Computed values

With HSE06, with r2SCAN's spin-orbit correction, we obtain for CuZn2GaTe4 (I-42m) (wavelength: 450, thickness: 1000, diameter: 30, bias: 2, gap: HSE06, bands: semilocal) a calculated energy gap of the photodiode's absorbing layer of 1.50 eV.